Simulation summary

* amorphous WO3 slab with a surface OH density of 4.1 per nm², modeling the native oxide on tungsten, reaction O-H* + MoO2Cl2 → O-MoO2Cl* + HCl at a full inhibitor layer of bis(dimethylamino)dimethylsilane (bound by SiMe2(NMe2)2 + 2 H* → SiC4H13N* + C2H7N; 2.0 per nm²), less one molecule per cell,, 1.46 nm² cell: ωB97M-V//r2SCAN+rVV10 (remark: not checked against measurements; from a constrained structure, not a true saddle; one patch of a glass that a learned potential made) apparent barrier (transition state vs. separated reactants) -0.58 eV, activation barrier from the adsorbed state 0.63 eV, inhibitor-induced shift in transition-state energy (inhibited minus uninhibited surface, each at its best site) -0.37 eV
* amorphous MoO3 with 4.1 OH per nm² (a model of molybdenum's native oxide), reaction Hf(NMe2)4 → Hf(NMe2)3* + NMe2* (Hf(NMe2)4 = tetrakis(dimethylamido)hafnium) at a full inhibitor layer of (dimethylamino)trimethylsilane (bound by SiMe3(NMe2) + H* → SiC3H9* + C2H7N; 2.7 per nm²), less one molecule per cell,, 1.46 nm² cell: r2SCAN+rVV10 (remark: not checked against measurements; from a constrained structure, not a true saddle; one patch of a glass that a learned potential made) apparent barrier (transition state vs. separated reactants) -0.54 eV, activation barrier from the adsorbed state 1.01 eV, inhibitor-induced shift in transition-state energy (inhibited minus uninhibited surface, each at its best site) 0.72 eV
* non-crystalline SiO2 with 4.1 surface OH groups per square nanometer, reaction O-H* + HfCpCl3 → O-HfCl3* + CpH (HfCpCl3 = trichloro(cyclopentadienyl)hafnium) at a full inhibitor layer of acetic acid (bound by AcOH + OH* → C2H3O2* + H2O; 3.4 per nm²), 1.45 nm² cell: HSE06-D3(BJ)//r2SCAN+rVV10 (remark: not checked against measurements; one patch of a glass that a learned potential made; the slab has a lower form) apparent barrier (transition state vs. separated reactants) 1.65 eV, activation barrier from the adsorbed state 2.63 eV, inhibitor-induced shift in transition-state energy (inhibited minus uninhibited surface, each at its best site) 1.63 eV, ΔE_rxn (separated reactants → adsorbed products) -0.62 eV, reaction energy from the separated reactants to the separated products 0.12 eV
* amorphous HfO2 with 6.7 OH per nm², reaction [CH3O3S]* + HfCp(NMe2)3 → NMe2* + [CH3O3S]Hf(C5H5)(NMe2)2* (HfCp(NMe2)3 = (cyclopentadienyl)tris(dimethylamido)hafnium) at a full inhibitor layer of methanesulfonic acid (bound by MeSO3H + OH* → CH3SO3* + H2O; 4.2 per nm²), 1.19 nm² cell: r2SCAN+rVV10 (remark: not checked against measurements; from a constrained structure, not a true saddle; one patch of a glass that a learned potential made) apparent barrier (transition state vs. separated reactants) 1.22 eV, activation barrier from the adsorbed state 1.99 eV
* Cu2O(100) with 5.6 bridging OH per nm² (a model of copper's native oxide), reaction C6H6N* + H2 → aniline + H* at a full inhibitor layer of aniline (bound by aniline + OH* → C6H6N* + H2O; 4.2 per nm²), 1.43 nm² cell: optB88-vdW//r2SCAN+rVV10 (remark: r2SCAN+rVV10 missed its lab check on layers' densities and losses; a higher saddle may lie on the way; a lower path may exist) apparent barrier (transition state vs. separated reactants) 1.54 eV, highest barrier measured from an on-path minimum 1.52 eV
* clean W(110) surface, reaction MoCl5 → MoCl4* + Cl* at a full inhibitor layer of benzaldehyde (bound by benzaldehyde → C7H5O* + ½ H2; 2.0 per nm²), less one molecule per cell,, 1.48 nm² cell: r2SCAN+rVV10 (remark: not checked against measurements) apparent barrier (transition state vs. separated reactants) -6.40 eV, activation barrier from the adsorbed state 0.35 eV, inhibitor-induced shift in transition-state energy (inhibited minus uninhibited surface, each at its best site) 0.36 eV, ΔE_rxn (separated reactants → adsorbed products) -6.71 eV
* non-crystalline Si3N4 with 4.3 surface NH2 and 4.3 surface NH per square nanometer, reaction [C4H10O3Si]H* + MoO2Cl2 → [C4H10O3Si]MoO2Cl* + HCl at a full inhibitor layer of butyltrihydroxysilane (bound by Si(nBu)(OH)3 + NH2* → SiC4H11O3* + NH3; 3.4 per nm²), less one molecule per cell,, 1.16 nm² cell: optB88-vdW//r2SCAN+rVV10 (remark: not checked against measurements; its edge-sharing tetrahedra may be unusually reactive; one patch of a glass that a learned potential made; the reference layer relaxed to a lower form; the slab has a lower form) apparent barrier (transition state vs. separated reactants) -0.27 eV, activation barrier from the adsorbed state 1.08 eV, ΔE_rxn (separated reactants → adsorbed products) -0.48 eV, reaction energy from the separated reactants to the separated products -0.38 eV
* hydroxylated wz-ZnO(0001) with 5.6 bridging OH per nm², reaction O-ZnEt* + O3 → O-Zn(CH2CH2-OOOH)* (oxidant's insertion; following O-H* + ZnEt2 → O-ZnEt* + C2H6; the grafted Zn is bonded to one O and one OH of the surface), 1.08 nm² cell: HSE06-D3(BJ)//r2SCAN+rVV10 (remark: not checked against measurements; a higher saddle may lie on the way; a spin crossing wasn't calculated; one determinant describes ozone poorly; the polar slab has an unscreened field) apparent activation energy (TS relative to the separated reactants) -0.17 eV, reverse barrier height Eb,rev 2.20 eV
* bare Ru(0001), reaction Hf(OtBu)4 → C16H35HfO4* + H* (by C-H scission; Hf(OtBu)4 = tetrakis(tert-butoxo)hafnium) at a full inhibitor layer of ethanol (bound by EtOH → C2H5O* + ½ H2; 5.7 per nm²), 1.57 nm² cell: r2SCAN+rVV10 (remark: not checked against measurements; the inhibitors move aside, over an unknown barrier) apparent barrier (transition state vs. separated reactants) 0.97 eV, activation barrier from the adsorbed state 1.84 eV, inhibitor-induced shift in transition-state energy (inhibited minus uninhibited surface, each at its best site) 3.28 eV, ΔE_rxn (separated reactants → adsorbed products) 0.65 eV
* TiN(111) terminated by a full O overlayer where the next N plane would sit, with one H per three O, reaction [C5H13O2Si]* + Ru(tmm)(CO)3 → [C5H13O2Si]Ru(tmm)(CO)2* + CO (Ru(tmm)(CO)3 = tricarbonyl(trimethylenemethane)ruthenium) at a full inhibitor layer of trimethoxy(propyl)silane (bound by Si(nPr)(OMe)3 + H* → SiC5H13O2* + CH4O; 1.8 per nm²), 1.62 nm² cell: r2SCAN+rVV10 (remark: not checked against measurements) apparent barrier (transition state vs. separated reactants) 1.49 eV, activation barrier from the adsorbed state 2.13 eV, ΔE_rxn (separated reactants → adsorbed products) 1.11 eV, reaction energy from the separated reactants to the separated products 1.31 eV
* a-Al2O3, surface OH number density = 7.2 per nm², etch step *Al + *OH + HF(g) + HF(g) → *Al-F + HF(g) + H2O(g) (HF turning OH into H2O, with a second HF as the proton's relay), 1.11 nm² cell: HSE06-D3(BJ)//r2SCAN+rVV10 (remark: not checked against measurements; one patch of a glass that a learned potential made; the surface is metastable, as it has a lower form) energy of the transition state relative to the isolated reactants -1.12 eV, Ea,rev (from the adsorbed products) 0.47 eV, overall activation energy with desorption included, taken as the largest climb from any state to a later one 0.99 eV
* amorphous SiO2 containing one OH for every six silicon atoms (simulated as Si36O75H6), reaction Si-OH + H2 → Si-H + H2O of one molecule with one Si-OH bond, lowest found in a search over such bonds: r2SCAN+rVV10 (remark: barely checked against measurements; the glass is a bond-switching model; probably about 0.2 eV too low, to judge by coupled cluster on molecules) energy of the transition state with respect to the separated reactants (free molecule and glass) 2.19 eV
* bare Cu(111), reaction Hf(OiPr)4 → Hf(OiPr)3* + OiPr* (Hf(OiPr)4 = tetraisopropoxohafnium) at a full inhibitor layer of aniline (bound by aniline → C6H6N* + ½ H2; 5.4 per nm²), less one molecule per cell,, 1.48 nm² cell: r2SCAN+rVV10 (remark: not checked against measurements; from a constrained structure, not a true saddle) apparent barrier (transition state vs. separated reactants) 2.69 eV, activation barrier from the adsorbed state 3.56 eV, inhibitor-induced shift in transition-state energy (inhibited minus uninhibited surface, each at its best site) 4.13 eV
* AlN (amorphous), reaction Al-N + NH3 → Al-NH2 + H-N of one molecule with one Al-N bond, mean over 2 typical bonds: r2SCAN+rVV10 (remark: barely checked against measurements; a learned potential made the glass; probably about 0.2 eV too low, to judge by coupled cluster on molecules; the search is unsure in glasses with a metal; many such bonds gave no path; the molecule may have easier ways to react; at some sites the attacked bond doesn't fully break; at some sites it includes a lasting rearrangement of the glass) energy of the transition state with respect to the separated reactants (free molecule and glass) 3.57 eV
* clean Mo(110) surface, reaction MoOCl4 → MoCl4* + O* at a full inhibitor layer of aniline (bound by aniline → C6H6N* + ½ H2; 2.6 per nm²), 1.54 nm² cell: r2SCAN+rVV10 (remark: not checked against measurements; from a constrained structure, not a true saddle) apparent barrier (transition state vs. separated reactants) -1.28 eV, inhibitor-induced shift in transition-state energy (inhibited minus uninhibited surface, each at its best site) 5.00 eV
* amorphous phosphosilicate with a 1:8 phosphorus-to-silicon atom ratio (represented by Si32P4O74), reaction P=O + H2O → P(OH)-OH of one molecule with one P=O bond, at one 1.46 Å bond picked as typical, with the attacked P bonded to 4 O, and the double bond's O to 1 P: r2SCAN on r2SCAN+rVV10 geometries (remark: barely checked against measurements; the glass is a bond-switching model; probably about 0.2 eV too low, to judge by coupled cluster on molecules) energy of the transition state with respect to the separated reactants (free molecule and glass) 1.21 eV, activation energy relative to the molecule's lowest-energy state next to the bond 1.64 eV
* non-crystalline Ta2O5 with 4.7 surface OH groups per square nanometer, reaction O-H* + HfCl4 → O-HfCl3* + HCl at a full inhibitor layer of butanethiol (bound by BuSH + OH* → C4H9S* + H2O; 3.1 per nm²), 1.27 nm² cell: ωB97M-V//r2SCAN+rVV10 (remark: not checked against measurements; an unconfirmed saddle; one patch of a glass that a learned potential made; the slab has a lower form) apparent barrier (transition state vs. separated reactants) -0.70 eV, activation barrier from the adsorbed state 1.02 eV, inhibitor-induced shift in transition-state energy (inhibited minus uninhibited surface, each at its best site) 0.67 eV
* clean silicon (001) 2×1 surface with one tin atom in the nearest like top-layer site not bonded to the site, reaction PH3(g) → PH2* + H* (dissociative adsorption) at the two atoms of one dimer (bare Si and bare Si), 2.36 nm² cell: RPBE//r2SCAN+rVV10 (remark: r2SCAN+rVV10 missed its lab check on barriers) apparent activation energy (TS relative to the separated reactants) 0.03 eV, reverse barrier height Eb,rev 1.71 eV
* Si30C10O55H30 supercell representing OSG (SiCOH) with 1 terminal methyl per 3 Si, reaction Si-O + H2O → Si-OH + H-O of one molecule with one Si-O bond, at one 1.6 Å bond picked as typical, with the attacked Si bonded to 4 O, and the leaving O to 2 Si at an angle of 164° to the bond: PBE0-D3(BJ) on r2SCAN+rVV10 geometries (remark: barely checked against measurements; the glass is a bond-switching model; probably about 0.2 eV too low, to judge by coupled cluster on molecules; a higher saddle may lie on the way) energy of the transition state with respect to the separated reactants (free molecule and glass) 1.65 eV, activation energy relative to the molecule's lowest-energy state next to the bond 1.95 eV
* ZrO2 (amorphous), reaction Zr-O + H2 → Zr-H + H-O of one molecule with one Zr-O bond, at one 2.16 Å bond picked for a low product, with the attacked Zr bonded to 6 O, and the leaving O to 3 Zr at angles of 101° and 102° to the bond: r2SCAN on r2SCAN+rVV10 geometries (remark: barely checked against measurements; a learned potential made the glass; other bonds change too; probably about 0.2 eV too low, to judge by coupled cluster on molecules; the search is unsure in glasses with a metal; the attacked bond doesn't fully break; includes a lasting rearrangement of the glass) energy of the transition state with respect to the separated reactants (free molecule and glass) 1.30 eV
* amorphous Si4O5N2, reaction Si-O + NH3 → Si-NH2 + H-O of one molecule with one Si-O bond, at one 1.61 Å bond picked as typical, with the attacked Si bonded to 3 O and 1 N, and the leaving O to 2 Si at an angle of 131° to the bond: rev-vdW-DF2 on r2SCAN+rVV10 geometries (remark: barely checked against measurements; a learned potential made the glass; probably about 0.2 eV too low, to judge by coupled cluster on molecules; the attacked bond doesn't fully break) energy of the transition state with respect to the separated reactants (free molecule and glass) 2.03 eV, activation energy relative to the molecule's lowest-energy state next to the bond 1.75 eV
* MgAl2O4 (amorphous), reaction Al-O + H2O → Al-OH + H-O of one molecule with one Al-O bond, lowest found in a search over such bonds: r2SCAN+rVV10 (remark: barely checked against measurements; a learned potential made the glass; probably about 0.2 eV too low, to judge by coupled cluster on molecules; the search is unsure in glasses with a metal; the molecule may have easier ways to react) energy of the transition state with respect to the separated reactants (free molecule and glass) -0.17 eV
* non-crystalline TiO2 with 4.1 surface OH groups per square nanometer, reaction O-H* + Ru(tmm)(CO)3 → O-Ru(CO)3(tmm·H)* (Ru(tmm)(CO)3 = tricarbonyl(trimethylenemethane)ruthenium) at a full inhibitor layer of butanethiol (bound by BuSH + OH* → C4H9S* + H2O; 2.7 per nm²), less one molecule per cell,, 1.46 nm² cell: r2SCAN+rVV10 (remark: not checked against measurements; one patch of a glass that a learned potential made) apparent barrier (transition state vs. separated reactants) 0.50 eV, activation barrier from the adsorbed state 1.12 eV, inhibitor-induced shift in transition-state energy (inhibited minus uninhibited surface, each at its best site) 0.22 eV, ΔE_rxn (separated reactants → adsorbed products) -0.90 eV
* H-containing amorphous SiBCN (8 at.% H, simulated as Si28B24N54C8H10), reaction Si-C + HF → Si-F + H-C of one molecule with one Si-C bond, lowest found in a search over such bonds: r2SCAN+rVV10 (remark: barely checked against measurements; the glass is a bond-switching model; this glass's gap and easiest reactions may be those of defects; probably about 0.2 eV too low, to judge by coupled cluster on molecules; the molecule may have easier ways to react; the attacked bond doesn't fully break) energy of the transition state with respect to the separated reactants (free molecule and glass) -0.59 eV
* sp²-hybridized amorphous BN, reaction B-N + NH3 → B-NH2 + H-N of one molecule with one B-N bond, lowest found in a search over such bonds: rev-vdW-DF2 on r2SCAN+rVV10 geometries (remark: barely checked against measurements; the glass is a bond-switching model; probably about 0.2 eV too low, to judge by coupled cluster on molecules) energy of the transition state with respect to the separated reactants (free molecule and glass) -1.25 eV
* bare Co(0001), reaction MoOCl4 → MoCl4* + O*, 0.84 nm² cell: r2SCAN+rVV10 (remark: this method missed its lab check on barriers; other bonds change too; the path was followed in a higher electronic state) apparent barrier (transition state vs. separated reactants) -3.49 eV
* organosilicate glass (SiCOH) with CH2 as a quarter of its bridges (modelled as Si32C16O48H32), reaction Si-O + H2 → Si-H + H-O of one molecule with one Si-O bond, at one 1.63 Å bond picked as typical, with the attacked Si bonded to 4 O, and the leaving O to 2 Si at an angle of 128° to the bond: r2SCAN on r2SCAN+rVV10 geometries (remark: barely checked against measurements; the glass is a bond-switching model; probably about 0.2 eV too low, to judge by coupled cluster on molecules) energy of the transition state with respect to the separated reactants (free molecule and glass) 2.76 eV, activation energy relative to the molecule's lowest-energy state next to the bond 2.79 eV
* fluorine-doped silicate glass (SiOF) with 7 at% F (Si36F8O68 supercell), reaction Si-O + HF → Si-F + H-O of one molecule with one Si-O bond, at one 1.62 Å bond picked for a low transition state, with the attacked Si bonded to 1 F and 3 O, and the leaving O to 2 Si at an angle of 122° to the bond: r2SCAN on r2SCAN+rVV10 geometries (remark: barely checked against measurements; the glass is a bond-switching model; probably about 0.2 eV too low, to judge by coupled cluster on molecules; the attacked bond doesn't fully break) energy of the transition state with respect to the separated reactants (free molecule and glass) 0.71 eV, activation energy relative to the molecule's lowest-energy state next to the bond 1.01 eV
* organosilicate glass (SiCOH) with CH3/Si = 2/3 (Si27C18O45H54 model), reaction Si-O + H2 → Si-H + H-O of one molecule with one Si-O bond, at one 1.64 Å bond picked for a low transition state, with the attacked Si bonded to 3 O and 1 C, and the leaving O to 2 Si at an angle of 127° to the bond: r2SCAN on r2SCAN+rVV10 geometries (remark: barely checked against measurements; the glass is a bond-switching model; probably about 0.2 eV too low, to judge by coupled cluster on molecules) energy of the transition state with respect to the separated reactants (free molecule and glass) 2.51 eV, activation energy relative to the molecule's lowest-energy state next to the bond 2.38 eV